Calculated properties

According to LAK on r2SCAN geometries, Sc-substituted GaAs (F-43m, 1.56% Sc occupancy on the Ga site, 3.4×10²⁰ cm⁻³) (periodic charge-neutral doping, pristine r2SCAN lattice constants, SOC not included) (remark: not checked against measurements) has an impurity scattering potential for electrons (rms matrix element times cell volume) at q = 0.96 Å⁻¹ and 0.43 eV from the conduction band edge of 45 eV Å³.